compound & space group & case & method & result \\
\hline
FeCu3 & P4/mmm & - & PBE & magnetic moment 0.00 μB/atom \\
Ta$_{2}$Nb$_{4}$AsP$_{5}$ & Cm & +0.5% uniaxial strain parallel to [001] & PBE & strain energy E$_{s}$ 0.213 meV/atom; uniaxial stress σ (positive in tension) 0.925 GPa \\